Computed values

O vacancy with added NH near the a-Al2O3/a-InGaZnO4 interface, depth in a-InGaZnO4 = 2.4 Å, relative to interface 1 | r2SCAN (remark: one site in one model; a nearby site is lower; a lower state of another sort isn't counted; a lower structure may be missing; not checked against measurements) | passivation reaction energy, atom exchange with N2 and H2 molecules, negative for an exothermic reaction, with the Fermi level at mid-gap of amorphous InGaZnO4: 0.32 eV | NH3 passivation energy with H2 as by-product, negative when exothermic, Fermi level mid-gap in amorphous InGaZnO4: 1.31 eV
an O vacancy with added NH near the interface of amorphous SiO2 on amorphous InGaZnO4, 1.3 Å into the amorphous InGaZnO4 from interface 1 | HSE06 (remark: one site in one model; a lower structure may be missing; not checked against measurements) | passivation reaction energy, atom exchange with N2 and H2 molecules, negative for an exothermic reaction, with the Fermi level at mid-gap of amorphous InGaZnO4: 1.50 eV | NH3 passivation energy with H2 as by-product, negative when exothermic, Fermi level mid-gap in amorphous InGaZnO4: 2.61 eV